Relaxed structures from a DFT study of these cases:
- a C dangling bond (backed by three C, a C on a Si site of the top layer) with As in place of the C near the interface of SiO2 on the polar faces of 4H-SiC (model 4)
- a C dangling bond (backed by three C, a C on a Si site of the top layer) near the interface of SiO2 on the polar faces of 4H-SiC (model 4)

They can include metastable forms and reference structures, such as a clean host or a free molecule. Learned potentials proposed many of the starting structures, and made any amorphous part.

A periodic cell (AsC91H7O62Si118, charge -2), relaxed in r2SCAN:
279
Lattice="11.0972 0 0 -0.4268 11.089 0 -0.2095 -0.4619 25.8273" pbc="T T T"
C 8.882 4.112 0.641
C 10.209 9.208 0.55
C 1.644 0.386 0.705
C 9.734 1.115 0.714
C 6.708 1.908 0.68
C 0.76 3.323 0.704
C 7.175 9.952 0.695
C 4.178 10.657 0.736
C 3.766 2.567 0.823
C 5.917 4.708 0.804
C 2.943 5.526 0.772
C -0.047 6.272 0.756
C 8.042 7.025 0.785
C 5.069 7.729 0.823
C 2.181 8.553 0.759
Si 6.313 0.143 1.261
Si 0.348 1.601 1.345
Si 8.446 2.364 1.299
Si 10.591 4.562 1.343
Si 1.677 6.78 1.306
Si 9.766 7.513 1.31
Si 0.802 9.74 1.311
Si 8.918 10.452 1.266
Si 3.347 0.835 1.377
Si 2.477 3.81 1.357
Si 7.624 5.297 1.372
Si 4.641 5.999 1.365
Si 6.768 8.229 1.392
Si 5.442 3.049 1.516
Si 3.839 8.964 1.515
C 6.346 0.124 3.192
C 0.361 1.594 3.228
C 8.466 2.344 3.207
C 10.599 4.552 3.23
C 1.66 6.785 3.215
C 9.761 7.52 3.212
C 0.793 9.721 3.208
C 8.91 10.457 3.18
C 3.352 0.842 3.261
C 5.474 3.055 3.344
C 2.487 3.808 3.25
C 7.62 5.288 3.256
C 4.652 6.012 3.26
C 6.773 8.25 3.266
C 3.807 8.982 3.343
Si 9.748 1.099 3.846
Si 1.639 0.358 3.872
Si 6.776 1.828 3.892
Si 3.756 2.569 3.917
Si 0.78 3.32 3.875
Si 8.899 4.057 3.876
Si 5.921 4.793 3.916
Si 2.929 5.537 3.871
Si -0.056 6.286 3.852
Si 8.059 7.018 3.878
Si 5.082 7.737 3.92
Si 2.072 8.494 3.886
Si 10.182 9.235 3.854
Si 7.2 9.981 3.853
Si 4.226 10.723 3.901
C 9.748 1.099 5.735
C 2.927 5.538 5.748
C -0.062 6.279 5.735
C 10.181 9.24 5.736
C 7.198 9.981 5.742
C 1.643 0.363 5.751
C 6.776 1.833 5.771
C 3.772 2.573 5.78
C 0.782 3.316 5.751
C 8.9 4.052 5.754
C 5.921 4.794 5.782
C 8.052 7.014 5.755
C 5.071 7.75 5.781
C 2.067 8.5 5.757
C 4.221 10.722 5.772
Si 8.052 0.606 6.412
Si 5.066 1.35 6.429
Si 2.066 2.092 6.409
Si 10.174 2.82 6.401
Si 7.201 3.558 6.42
Si 4.206 4.301 6.406
Si 1.215 5.043 6.383
Si 9.33 5.778 6.391
Si 6.344 6.519 6.415
Si 3.354 7.264 6.397
Si 0.36 8.005 6.39
Si 8.475 8.745 6.387
Si 5.497 9.484 6.413
Si 2.506 10.226 6.4
Si 10.604 10.965 6.389
C -0.062 -0.117 8.273
C 8.05 0.605 8.298
C 5.067 1.347 8.312
C 2.072 2.101 8.284
C 10.172 2.817 8.289
C 7.201 3.557 8.305
C 4.21 4.296 8.277
C 1.216 5.042 8.256
C 9.324 5.775 8.273
C 6.333 6.518 8.287
C 3.354 7.266 8.268
C 0.36 8.006 8.273
C 8.473 8.743 8.267
C 5.497 9.484 8.299
C 2.509 10.23 8.279
Si 1.654 0.381 8.91
Si 9.748 1.095 8.95
Si 3.781 2.58 8.949
Si 0.779 3.326 8.924
Si 8.908 4.054 8.948
Si 5.91 4.787 8.927
Si 2.929 5.531 8.891
Si -0.062 6.266 8.897
Si 8.039 7.013 8.897
Si 5.056 7.759 8.927
Si 2.078 8.502 8.901
Si 10.177 9.25 8.899
Si 7.206 9.974 8.941
Si 6.772 1.836 8.964
Si 4.213 10.711 8.958
C 2.931 5.53 10.732
C 1.66 0.394 10.767
C 9.74 1.091 10.844
C 6.77 1.84 10.847
C 3.775 2.588 10.822
C 0.763 3.333 10.786
C 8.908 4.064 10.84
C 5.905 4.785 10.794
C -0.061 6.27 10.759
C 8.031 7.015 10.755
C 5.052 7.763 10.806
C 2.073 8.505 10.762
C 10.178 9.259 10.765
C 7.208 9.975 10.828
C 4.211 10.707 10.847
Si 9.755 7.517 11.331
Si 0.365 1.615 11.421
Si 7.602 5.291 11.424
Si 4.611 6.021 11.4
Si 1.658 6.759 11.362
Si 6.767 8.253 11.432
Si 0.803 9.763 11.366
Si 6.353 0.112 11.497
Si 3.364 0.879 11.487
Si 8.475 2.342 11.516
Si 5.467 3.064 11.497
Si 2.466 3.827 11.467
Si 10.619 4.581 11.516
Si 3.755 8.975 11.491
Si 8.907 10.449 11.519
C 9.734 7.535 13.142
C 2.321 3.951 13.228
C 1.659 6.8 13.19
C 0.803 9.815 13.201
C 0.354 1.633 13.273
C 7.564 5.316 13.3
C 4.581 6.023 13.265
C 6.77 8.244 13.321
C 6.367 0.092 13.385
C 3.372 0.792 13.362
C 8.491 2.348 13.426
C 5.553 3.074 13.366
C 3.742 8.933 13.434
C 10.557 4.641 13.507
C 8.918 10.423 13.537
Si 2.859 5.518 13.841
Si 8.099 7.03 13.816
Si 1.647 0.413 13.868
Si 0.802 3.36 13.943
Si 5.833 4.807 13.888
Si -0.016 6.503 13.927
Si 5.069 7.694 13.919
Si 1.884 8.472 13.931
Si 10.333 9.117 13.938
Si 9.789 1.122 13.998
Si 8.825 4.124 14.024
Si 4.21 10.692 14.009
Si 6.743 1.828 14.073
Si 7.148 9.934 14.058
As 4.152 2.228 14.568
C 0.358 8.042 15.165
O 8.425 7.008 15.438
O 1.494 0.476 15.525
O 5.678 4.933 15.53
O 2.807 5.542 15.495
O 10.054 1.186 15.641
O 0.803 3.075 15.605
O 5.362 7.527 15.55
O 4.217 10.345 15.636
O 7.171 1.909 15.688
O 8.586 4.375 15.663
O 6.822 9.854 15.71
Si 0.458 1.577 16.149
H 0.338 8.098 16.247
Si 8.446 5.773 16.486
Si 5.613 6.233 16.505
Si 5.473 10.117 16.611
Si 2.913 5.509 17.085
Si 6.766 1.797 17.228
O 7.044 6.063 17.315
O 9.773 5.779 17.416
O 6.149 0.346 17.517
O 4.314 6.276 17.489
O 5.637 2.896 17.593
O 1.463 6.096 17.566
O 0.563 1.497 17.752
O 5.001 9.123 17.844
O 3.233 4.105 17.851
Si -0.016 6.23 18.22
O 8.019 1.877 18.284
Si 4.514 3.443 18.6
O -0.323 7.791 18.583
Si 0.26 0.912 19.209
O 10.516 10.413 19.154
Si 4.613 9.642 19.331
O 3.919 -0.278 19.4
O 3.812 2.284 19.447
O 0.048 5.281 19.561
Si -0.003 8.98 19.622
O 5.391 4.333 19.673
O 10.155 1.808 19.844
Si 8.53 1.95 19.818
O 1.596 9.034 19.797
O 1.617 0.975 20.098
Si 3.235 0.978 20.141
O 5.924 10.15 20.082
O 2.281 6.499 20.257
O 4.058 8.415 20.256
O 7.93 3.375 20.376
Si 1.099 5.487 20.75
Si 2.553 8.052 20.652
O 8.054 0.771 20.849
Si 6.446 3.892 20.829
O 8.202 9.232 20.934
O 10.568 8.522 21.091
Si 7.082 10.372 21.135
O 1.815 4.176 21.391
O 5.819 2.605 21.581
O 3.677 1.071 21.717
O 8.6 6.735 21.733
Si 9.15 8.257 21.793
O 6.555 5.136 21.862
O 0.408 6.199 22.034
O 2.158 8.228 22.235
Si 4.581 2.157 22.493
Si 7.5 6.094 22.742
O 6.582 10.08 22.652
O 3.781 3.498 22.934
Si 2.445 4.372 22.889
Si 1.399 7.032 23.042
O 2.619 5.95 23.308
O 6.642 7.367 23.367
O 9.185 8.568 23.4
Si 6.256 8.931 23.748
O 5.205 1.539 23.867
O 8.241 5.163 23.888
O 7.651 2.541 24.046
O 4.647 9.023 23.951
O 2.972 -0.352 24.137
O 1.004 1.429 24.104
O 10.119 3.238 24.089
O 1.465 3.924 24.068
O -0.019 10.059 24.071
O 0.327 7.467 24.179
Si 10.37 8.681 24.515
Si 8.652 3.719 24.58
Si 1.476 -0.001 24.68
Si 0.474 2.841 24.689
Si 6.265 2.269 24.855
Si 3.469 9.618 24.875
O 7.048 9.431 25.07
O 5.736 3.83 25.21
O 2.454 8.321 25.193
H 9.53 0.661 25.442
H 2.771 5.074 25.51
H -0.261 5.792 25.489
H 7.79 6.568 25.523
H 3.62 2.118 25.557
H 4.804 7.272 25.558

A periodic cell (AsC91H7O62Si118, charge +1, net moment 1 μB), relaxed in r2SCAN:
279
Lattice="11.0972 0 0 -0.4268 11.089 0 -0.2095 -0.4619 25.8273" pbc="T T T"
C 8.884 4.118 0.641
C 10.215 9.212 0.551
C 1.646 0.391 0.706
C 9.738 1.121 0.714
C 6.712 1.916 0.685
C 0.761 3.327 0.708
C 7.177 9.96 0.677
C 4.182 10.664 0.738
C 3.768 2.573 0.825
C 5.922 4.711 0.803
C 2.947 5.531 0.775
C -0.043 6.276 0.757
C 8.046 7.03 0.785
C 5.071 7.733 0.823
C 2.186 8.559 0.758
Si 6.315 0.153 1.252
Si 0.351 1.607 1.339
Si 8.45 2.372 1.292
Si 10.592 4.566 1.336
Si 1.679 6.787 1.299
Si 9.77 7.52 1.303
Si 0.802 9.748 1.306
Si 8.921 10.458 1.252
Si 3.348 0.84 1.371
Si 2.476 3.816 1.35
Si 7.628 5.303 1.367
Si 4.643 6.006 1.359
Si 6.77 8.238 1.378
Si 5.443 3.054 1.512
Si 3.843 8.973 1.511
C 6.352 0.127 3.193
C 0.366 1.596 3.231
C 8.472 2.347 3.209
C 10.604 4.555 3.233
C 1.664 6.789 3.216
C 9.767 7.522 3.213
C 0.798 9.724 3.211
C 8.914 10.46 3.179
C 3.357 0.845 3.263
C 5.478 3.058 3.347
C 2.492 3.811 3.253
C 7.626 5.292 3.259
C 4.658 6.015 3.262
C 6.778 8.255 3.262
C 3.813 8.985 3.346
Si 9.753 1.101 3.838
Si -0.05 6.287 3.844
Si 10.187 9.236 3.845
Si 7.206 9.983 3.845
Si 1.646 0.36 3.864
Si 6.783 1.83 3.884
Si 3.762 2.571 3.91
Si 0.786 3.321 3.868
Si 8.906 4.058 3.87
Si 5.928 4.794 3.91
Si 2.935 5.538 3.863
Si 8.065 7.021 3.869
Si 5.089 7.739 3.912
Si 2.079 8.496 3.881
Si 4.233 10.725 3.894
C 9.752 1.103 5.74
C -0.057 6.283 5.739
C 10.184 9.242 5.739
C 7.202 9.985 5.745
C 1.647 0.366 5.755
C 6.78 1.836 5.775
C 3.776 2.576 5.786
C 0.788 3.319 5.755
C 8.906 4.055 5.759
C 5.925 4.798 5.785
C 2.932 5.541 5.752
C 8.056 7.019 5.758
C 5.076 7.753 5.785
C 2.073 8.502 5.763
C 4.225 10.725 5.777
Si 8.057 0.608 6.404
Si 5.071 1.351 6.42
Si 2.07 2.094 6.401
Si 10.183 2.822 6.396
Si 7.207 3.561 6.411
Si 4.211 4.304 6.398
Si 1.221 5.045 6.377
Si 9.336 5.781 6.383
Si 6.351 6.521 6.408
Si 3.36 7.264 6.393
Si 0.365 8.007 6.383
Si 8.479 8.748 6.381
Si 5.503 9.486 6.406
Si 2.51 10.228 6.393
Si 10.609 10.966 6.381
C -0.059 -0.114 8.274
C 8.053 0.61 8.302
C 5.07 1.35 8.319
C 2.074 2.105 8.291
C 10.182 2.822 8.3
C 7.206 3.563 8.308
C 4.213 4.3 8.282
C 1.22 5.046 8.263
C 9.328 5.782 8.275
C 6.336 6.523 8.291
C 3.357 7.265 8.279
C 0.362 8.01 8.277
C 8.472 8.75 8.274
C 5.499 9.487 8.305
C 2.511 10.231 8.283
Si 1.653 0.382 8.899
Si 9.752 1.098 8.941
Si 6.778 1.843 8.95
Si 3.784 2.584 8.93
Si 0.787 3.336 8.923
Si 8.913 4.062 8.936
Si 5.914 4.794 8.917
Si 2.929 5.532 8.889
Si -0.061 6.274 8.888
Si 8.04 7.019 8.892
Si 5.059 7.763 8.922
Si 2.079 8.504 8.895
Si 10.176 9.255 8.893
Si 7.205 9.981 8.94
Si 4.213 10.711 8.946
C 1.66 0.391 10.767
C 9.749 1.091 10.845
C 6.784 1.841 10.845
C 3.791 2.576 10.822
C 0.785 3.342 10.817
C 8.918 4.067 10.839
C 5.911 4.788 10.797
C 2.934 5.518 10.755
C -0.056 6.272 10.76
C 8.035 7.018 10.757
C 5.057 7.761 10.814
C 2.079 8.499 10.77
C 10.18 9.258 10.769
C 7.208 9.981 10.842
C 4.216 10.699 10.85
Si 9.755 7.519 11.333
Si 0.366 1.609 11.421
Si 2.504 3.803 11.441
Si 7.612 5.299 11.421
Si 4.622 6.026 11.406
Si 1.658 6.76 11.359
Si 6.772 8.255 11.438
Si 0.8 9.755 11.364
Si 6.351 0.12 11.495
Si 3.361 0.861 11.46
Si 8.49 2.347 11.497
Si 5.489 3.067 11.471
Si 10.615 4.59 11.502
Si 3.759 8.968 11.489
Si 8.911 10.449 11.523
C 9.747 7.519 13.146
C 1.677 6.738 13.197
C 0.81 9.78 13.202
C 0.363 1.613 13.277
C 2.483 3.809 13.329
C 7.593 5.311 13.298
C 4.603 6.015 13.274
C 6.779 8.247 13.328
C 6.349 0.122 13.395
C 3.359 0.822 13.359
C 8.512 2.359 13.415
C 5.524 3.068 13.372
C 10.613 4.63 13.503
C 3.74 8.93 13.454
C 8.918 10.417 13.546
Si 8.112 7.03 13.834
Si 1.63 0.365 13.887
Si 5.879 4.818 13.912
Si 2.903 5.532 13.893
Si -0.008 6.491 13.947
Si 5.095 7.689 13.942
Si 1.887 8.436 13.946
Si 9.797 1.103 14.012
Si 6.816 1.853 14.029
Si 0.791 3.316 13.98
Si 8.859 4.128 14.034
Si 10.335 9.097 13.954
Si 4.199 10.671 13.989
Si 7.14 9.937 14.081
As 3.784 2.572 14.271
C 0.369 8.018 15.172
O 8.44 6.99 15.444
O 1.47 0.438 15.531
O 5.684 4.925 15.535
O 2.819 5.503 15.522
O 10.043 1.2 15.645
O 0.836 3.031 15.617
O 5.369 7.51 15.558
O 4.246 10.603 15.627
O 6.975 1.907 15.655
O 8.593 4.36 15.654
O 6.776 9.86 15.707
Si 0.451 1.541 16.195
H 0.364 8.069 16.253
Si 8.459 5.757 16.507
Si 5.617 6.222 16.534
Si 5.454 10.19 16.637
Si 2.901 5.518 17.138
Si 6.733 1.843 17.252
O 7.053 6.043 17.318
O 9.796 5.744 17.398
O 4.313 6.278 17.497
O 6.222 0.359 17.576
O 5.55 2.884 17.579
O 1.447 6.12 17.551
O 0.563 1.469 17.777
O 4.891 9.169 17.783
O 3.198 4.115 17.888
O 8.027 2.002 18.227
Si -0.023 6.22 18.249
Si 4.472 3.435 18.645
O -0.364 7.773 18.583
Si 0.239 0.885 19.246
O 10.494 10.393 19.153
Si 4.581 9.613 19.328
O 3.927 -0.277 19.451
O 3.761 2.276 19.469
O 0.044 5.244 19.56
Si -0.02 8.962 19.627
O 5.38 4.322 19.679
O 10.124 1.794 19.834
Si 8.504 1.975 19.793
O 1.583 9.007 19.759
O 5.952 10.018 20.023
O 1.592 0.944 20.131
Si 3.211 0.966 20.186
O 2.252 6.469 20.241
O 4.031 8.364 20.208
O 7.916 3.387 20.381
Si 2.527 8.024 20.631
O 7.965 0.769 20.749
Si 6.434 3.894 20.849
Si 1.085 5.454 20.764
O 8.25 9.273 20.938
O 10.581 8.496 21.1
Si 7.07 10.353 21.093
O 1.813 4.154 21.407
O 5.807 2.599 21.585
O 8.577 6.748 21.722
O 3.655 1.077 21.753
Si 9.153 8.259 21.797
O 6.538 5.14 21.874
O 0.393 6.174 22.041
O 2.141 8.216 22.211
Si 4.576 2.16 22.511
O 6.56 10.079 22.614
Si 7.489 6.105 22.742
Si 2.452 4.373 22.9
O 3.792 3.508 22.956
Si 1.39 7.023 23.03
O 2.618 5.954 23.305
O 6.639 7.376 23.378
O 9.183 8.56 23.407
Si 6.253 8.944 23.73
O 5.206 1.538 23.882
O 8.237 5.176 23.889
O 7.657 2.547 24.047
O 4.646 9.028 23.953
O 2.972 -0.344 24.14
O 0.998 1.434 24.107
O 10.124 3.256 24.09
O 1.481 3.931 24.092
O -0.02 10.061 24.073
O 0.335 7.467 24.181
Si 10.376 8.678 24.506
Si 8.654 3.733 24.569
Si 1.474 0.005 24.672
Si 0.476 2.849 24.684
Si 6.272 2.274 24.852
Si 3.47 9.627 24.868
O 7.043 9.464 25.056
O 5.743 3.837 25.217
O 2.455 8.33 25.203
H 9.535 0.669 25.441
H 2.773 5.08 25.511
H -0.255 5.797 25.489
H 7.798 6.566 25.521
H 3.624 2.122 25.559
H 4.803 7.278 25.557

A periodic cell (AsC91H7O62Si118), relaxed in r2SCAN:
279
Lattice="11.0972 0 0 -0.4268 11.089 0 -0.2095 -0.4619 25.8273" pbc="T T T"
C 8.884 4.117 0.643
C 10.212 9.211 0.553
C 1.644 0.39 0.708
C 9.737 1.12 0.716
C 6.711 1.914 0.685
C 0.761 3.326 0.709
C 7.175 9.96 0.683
C 4.18 10.663 0.739
C 3.768 2.571 0.827
C 5.92 4.712 0.808
C 2.946 5.53 0.776
C -0.044 6.275 0.76
C 8.045 7.028 0.788
C 5.07 7.733 0.823
C 2.182 8.557 0.762
Si 6.314 0.149 1.254
Si 0.35 1.605 1.342
Si 8.45 2.369 1.296
Si 10.593 4.565 1.34
Si 1.679 6.785 1.303
Si 9.769 7.517 1.307
Si 0.803 9.744 1.308
Si 8.919 10.456 1.256
Si 3.348 0.839 1.374
Si 2.478 3.814 1.354
Si 7.627 5.301 1.37
Si 4.644 6.003 1.361
Si 6.77 8.235 1.38
Si 5.444 3.053 1.514
Si 3.841 8.968 1.512
C 6.35 0.126 3.194
C 0.364 1.596 3.232
C 8.47 2.347 3.21
C 10.603 4.555 3.235
C 1.663 6.788 3.219
C 9.765 7.522 3.215
C 0.796 9.723 3.213
C 8.912 10.459 3.18
C 3.355 0.844 3.264
C 5.477 3.057 3.348
C 2.491 3.81 3.254
C 7.624 5.291 3.261
C 4.656 6.015 3.263
C 6.776 8.254 3.264
C 3.81 8.984 3.346
Si 9.75 1.102 3.838
Si -0.053 6.289 3.845
Si 10.184 9.237 3.846
Si 7.202 9.984 3.844
Si 1.643 0.361 3.865
Si 6.779 1.831 3.884
Si 3.759 2.571 3.91
Si 0.784 3.322 3.868
Si 8.904 4.059 3.871
Si 5.925 4.796 3.91
Si 2.933 5.539 3.864
Si 8.062 7.022 3.87
Si 5.086 7.741 3.912
Si 2.076 8.496 3.881
Si 4.229 10.725 3.893
C 9.751 1.102 5.739
C -0.058 6.282 5.739
C 10.183 9.241 5.739
C 7.2 9.984 5.744
C 1.646 0.365 5.755
C 6.778 1.835 5.775
C 3.775 2.576 5.785
C 0.787 3.318 5.755
C 8.905 4.054 5.759
C 5.924 4.797 5.785
C 2.931 5.54 5.753
C 8.055 7.018 5.758
C 5.074 7.752 5.785
C 2.072 8.501 5.763
C 4.223 10.724 5.776
Si 8.055 0.608 6.402
Si 5.069 1.351 6.418
Si 2.067 2.094 6.399
Si 10.181 2.822 6.394
Si 7.205 3.561 6.409
Si 4.209 4.304 6.396
Si 1.219 5.046 6.375
Si 9.334 5.782 6.382
Si 6.348 6.521 6.406
Si 3.357 7.264 6.391
Si 0.363 8.007 6.382
Si 8.476 8.749 6.379
Si 5.5 9.486 6.403
Si 2.508 10.228 6.391
Si 10.607 10.966 6.379
C -0.06 -0.116 8.274
C 8.053 0.609 8.3
C 5.07 1.348 8.317
C 2.073 2.103 8.29
C 10.181 2.821 8.299
C 7.205 3.562 8.307
C 4.213 4.299 8.281
C 1.22 5.045 8.262
C 9.327 5.78 8.274
C 6.335 6.521 8.29
C 3.356 7.263 8.278
C 0.362 8.009 8.276
C 8.471 8.748 8.273
C 5.498 9.486 8.303
C 2.51 10.23 8.282
Si 1.653 0.379 8.895
Si 9.753 1.095 8.936
Si 6.779 1.84 8.945
Si 3.785 2.582 8.925
Si 0.788 3.333 8.918
Si 8.913 4.06 8.931
Si 5.915 4.792 8.913
Si 2.931 5.528 8.885
Si -0.06 6.271 8.884
Si 8.041 7.017 8.888
Si 5.059 7.76 8.918
Si 2.079 8.501 8.891
Si 10.177 9.252 8.889
Si 7.206 9.978 8.935
Si 4.214 10.708 8.941
C 1.658 0.39 10.765
C 9.748 1.091 10.843
C 6.782 1.84 10.842
C 3.789 2.576 10.819
C 0.783 3.341 10.815
C 8.916 4.066 10.836
C 5.91 4.788 10.795
C 2.932 5.518 10.753
C -0.058 6.272 10.758
C 8.034 7.018 10.755
C 5.055 7.76 10.811
C 2.078 8.499 10.768
C 10.179 9.257 10.766
C 7.206 9.98 10.839
C 4.214 10.699 10.847
Si 9.756 7.517 11.326
Si 0.366 1.606 11.415
Si 2.505 3.801 11.434
Si 7.612 5.296 11.414
Si 4.623 6.024 11.398
Si 1.659 6.758 11.352
Si 6.772 8.253 11.431
Si 0.8 9.753 11.357
Si 6.351 0.118 11.486
Si 3.362 0.858 11.452
Si 8.49 2.345 11.489
Si 5.49 3.064 11.463
Si 10.616 4.587 11.493
Si 3.759 8.966 11.479
Si 8.911 10.446 11.513
C 9.746 7.519 13.143
C 1.675 6.738 13.192
C 0.809 9.78 13.198
C 0.362 1.613 13.274
C 2.481 3.809 13.325
C 7.592 5.31 13.294
C 4.602 6.015 13.27
C 6.777 8.246 13.324
C 6.347 0.122 13.392
C 3.357 0.822 13.354
C 8.51 2.358 13.412
C 5.523 3.067 13.367
C 10.612 4.628 13.5
C 3.739 8.929 13.45
C 8.917 10.416 13.544
Si 8.109 7.031 13.824
Si 1.628 0.366 13.878
Si 5.876 4.817 13.901
Si 2.9 5.533 13.882
Si -0.011 6.492 13.938
Si 5.091 7.691 13.932
Si 1.884 8.437 13.937
Si 10.331 9.099 13.945
Si 9.794 1.104 14.003
Si 6.812 1.854 14.017
Si 0.788 3.318 13.972
Si 8.857 4.129 14.024
Si 4.195 10.672 13.979
Si 7.137 9.938 14.07
As 3.782 2.572 14.264
C 0.365 8.019 15.166
O 8.435 6.991 15.439
O 1.471 0.438 15.525
O 5.684 4.924 15.53
O 2.818 5.502 15.516
O 10.041 1.2 15.64
O 6.971 1.905 15.648
O 0.835 3.033 15.613
O 5.365 7.511 15.553
O 4.242 10.604 15.621
O 8.595 4.359 15.65
O 6.774 9.861 15.703
Si 0.451 1.542 16.182
H 0.36 8.07 16.247
Si 8.457 5.756 16.497
Si 5.617 6.222 16.522
Si 5.451 10.19 16.626
Si 2.901 5.517 17.128
Si 6.731 1.84 17.242
O 7.051 6.042 17.312
O 9.791 5.746 17.398
O 4.314 6.275 17.492
O 6.216 0.359 17.572
O 5.553 2.885 17.578
O 1.448 6.118 17.55
O 0.562 1.468 17.769
O 4.888 9.171 17.778
O 3.197 4.116 17.885
O 8.024 1.995 18.221
Si -0.025 6.219 18.242
Si 4.473 3.438 18.639
O -0.363 7.772 18.583
O 10.495 10.393 19.149
Si 0.24 0.886 19.236
Si 4.581 9.615 19.322
O 3.926 -0.275 19.451
O 3.762 2.277 19.463
O 0.045 5.247 19.557
Si -0.021 8.961 19.625
O 5.38 4.323 19.677
O 10.123 1.792 19.826
Si 8.502 1.971 19.785
O 1.582 9.007 19.758
O 5.951 10.018 20.02
O 1.592 0.947 20.124
Si 3.212 0.97 20.183
O 2.254 6.47 20.239
O 4.03 8.366 20.203
O 7.915 3.384 20.373
Si 2.527 8.024 20.629
O 7.966 0.766 20.745
Si 6.434 3.893 20.845
Si 1.085 5.457 20.761
O 8.248 9.27 20.937
O 10.579 8.499 21.099
Si 7.068 10.351 21.094
O 1.811 4.155 21.403
O 5.808 2.596 21.578
O 8.579 6.748 21.724
O 3.654 1.083 21.75
Si 9.153 8.26 21.8
O 6.543 5.14 21.868
O 0.394 6.179 22.037
O 2.141 8.216 22.209
Si 4.579 2.163 22.511
O 6.559 10.078 22.612
Si 7.489 6.104 22.744
O 3.797 3.516 22.942
Si 2.451 4.372 22.898
Si 1.389 7.025 23.033
O 2.615 5.953 23.301
O 6.635 7.377 23.369
O 9.184 8.563 23.407
Si 6.249 8.945 23.734
O 5.208 1.543 23.879
O 8.235 5.175 23.888
O 4.641 9.033 23.948
O 7.657 2.548 24.047
O 2.97 -0.343 24.141
O 0.989 1.43 24.107
O 10.125 3.262 24.091
O 1.483 3.921 24.085
O -0.019 10.058 24.073
O 0.329 7.466 24.178
Si 10.373 8.679 24.515
Si 8.654 3.732 24.576
Si 1.472 0.004 24.679
Si 0.475 2.846 24.69
Si 6.273 2.275 24.858
Si 3.467 9.626 24.874
O 7.042 9.458 25.055
O 5.742 3.835 25.216
O 2.454 8.328 25.199
H 9.534 0.668 25.443
H 2.772 5.078 25.513
H -0.257 5.797 25.492
H 7.796 6.567 25.524
H 3.624 2.121 25.56
H 4.802 7.277 25.558
